Simulation summary

## Lu2CS [P63/mmc]
r²SCAN results
cell volume per atom: 17 Å3/atom

## CeNH [F-43m]
GGA-PBEsol results
cell volume per atom: 13 Å3/atom

## Bi3O6B [R-3]
r²SCAN results
cell volume per atom: 15 Å3/atom

## PbLi2O3 [C2/m]
GGA-PBE results
cell volume per atom: 11 Å3/atom

## CaSiAs2 [I-42d]
r2SCANh results
cell volume per atom: 24 Å3/atom

## GaCo3 [Fm-3m]
r²SCAN results
cell volume per atom: 11 Å3/atom

## AgTlS [Pnma]
optB86b-vdW results
cell volume per atom: 24 Å3/atom

## RuMnLiBr6 [P312]
r2SCAN+U+rVV10 results
cell volume per atom: 25 Å3/atom

## NaGeAsO5 [C2/c]
GGA-PBEsol results
cell volume per atom: 11 Å3/atom

## Mg2MnH7 [Fmm2]
r²SCAN results
cell volume per atom: 7 Å3/atom

## U3BC3 [P4/mmm]
r²SCAN results
cell volume per atom: 14 Å3/atom

## OsLi2F5 [I422]
r²SCAN results
cell volume per atom: 14 Å3/atom